ωB97M-V without VV10//ωB97X-D3(BJ) gives gaseous AlCl2(iPr-amd) (name: dichloro(N,N'-diisopropylacetamidinato)aluminium) (remark: not checked against measurements) a mean static electronic polarizability of 24.1 Å³.

ωB97M-V without VV10//ωB97X-D3(BJ) gives gaseous SePh2 (name: diphenylselenium) (remark: not checked against measurements) a mean static electronic polarizability of 25.3 Å³.

ωB97M-V without VV10//ωB97X-D3(BJ) predicts that gaseous WCl4(OiPr)2 (name: tetrachlorodiisopropoxotungsten) (remark: not checked against measurements) has a mean static electronic polarizability of 29.5 Å³.

ωB97M-V without VV10//ωB97X-D3(BJ) gives gaseous GaCl2(hmds) (name: (bis(trimethylsilyl)amido)dichlorogallium) (remark: not checked against measurements) a mean static electronic polarizability of 26.9 Å³.

ωB97M-V without VV10//ωB97X-D3(BJ) predicts that gaseous Ti(MeCp)H3 (name: trihydrido(methylcyclopentadienyl)titanium) (remark: not checked against measurements) has a mean static electronic polarizability of 15.8 Å³.

ωB97M-V without VV10//ωB97X-D3(BJ) predicts that gaseous Mn(OH)(Me-amd) (name: (N,N'-dimethylacetamidinato)(hydroxo)manganese) (remark: not checked against measurements) has a mean static electronic polarizability of 14.7 Å³.

ωB97M-V without VV10//ωB97X-D3(BJ) gives gaseous NbF5(OMe2) (name: (dimethyl ether)pentafluoroniobium) (remark: not checked against measurements) a mean static electronic polarizability of 10.8 Å³.